DFT results

We ran r2SCAN+rVV10 on H2O (space group P42nm, tetragonal) and found that its computed E_gap is 6.28 eV. Experiment gives H2O (ice, P63/mmc) an optical gap of 7.4 eV (ultraviolet absorption edge).
We ran PBEsol with the coupling to phonons on YbTl3 (space group Pm-3m, cubic) and found that its electronic specific heat coefficient γ is 9.05 mJ/(mol K²).
When antifluorite K2Se is calculated with r2SCAN with independent particles and HSE06's gap, where absorption reaches 1 per μm (remark: by direct transitions alone, 0.12 eV above the indirect gap), the E(α = 1 μm⁻¹) is 3.13 eV.
We ran r2SCAN+D4 on Ge2SeCl2 (space group P-3m1, trigonal) and found that its total magnetic moment per atom is 0.00 Bohr magnetons per atom.
We ran derived from a calculation of effective masses (r2SCAN on HSE06+D3's structure, without spin-orbit coupling) on Hf5Se2S13 (space group P21/m, monoclinic) and found that its smallest electron effective mass parallel to the layers from r²SCAN is 0.07 mₑ and its largest-to-smallest conduction-band effective mass ratio in the layer plane from r2SCAN is 714.2.
We ran DFT-PBE on BeB2C2 (space group I4/mcm, tetragonal) and found that its formation enthalpy is 0.25 eV per atom.
When NaLaS2 (space group Fd-3m, cubic) (temperature: 1200) is calculated with PET-MAD, the CTE anisotropy Δα (max − min over a, b and c) between 300 K and 1200 K, from MD using a universal MLIP is 0.0 10⁻⁶/K.
We ran DFT-r2SCAN on NaSCN (space group Pmn21, orthorhombic) and found that its electronic dielectric constant is 2.75, its wavenumber of the lowest optical phonon at the Γ point is 57 1/cm, its highest phonon frequency at Γ with the non-analytical term correction is 2111 1/cm and its mean polar phonon frequency is 170 1/cm.